DFT results

revPBE gives orthorhombic NiZrSi2 (Pmn2_1, No. 31) a density of states within about 0.2 eV of the Fermi level of 0.282 states/eV per atom.

r2SCAN predicts that trigonal ordered Sn0.25Ge0.375Si0.375 (P3m1, No. 156) has a lattice constant a of 4.101 Å and a lattice constant c of 13.53 Å.

vdW-DF-cx gives the (110) zinc blende FeN surface (thickness t = 10.5 Å) (remark: doubtful) a work function of 5.27 eV.

LDA gives rhombohedral GeBi2Te4 (R3m, No. 160) a shear modulus (Hill average) of 26.85 GPa, a Young's modulus (Hill average) of 66.35 GPa, an elastic constant C11 of 84.68 GPa and an elastic constant C12 of 21.71 GPa.

PBE gives C substituting for N (next to 3 Al and 3 Sc) in ScAlN2 (C2/m) (1 in 24) (remark: doubtful: it includes the strain energy of another functional's geometry) a substitution energy of 4.06 eV.

As measured, bulk PbTe (rock-salt, Fm-3m) has a band gap of 0.3 eV. r2SCAN predicts that the (001) rock salt PbTe surface (Fm-3m, No. 225) (thickness t = 12.9 Å) has a theoretical band gap of 1.41 eV.

PBEsol gives the (11-20) surface of BaCaF4 (R-3m) (10.3 Å film) a mean distance to the nearest neighbour of 2.369 Å, a distance between the film's outermost nuclei of 8.447 Å and a shortest distance between two atoms of 2.262 Å.

rev-vdW-DF2 predicts that SnGePI (Pmn21) has an electron effective mass of 0.26 electron masses.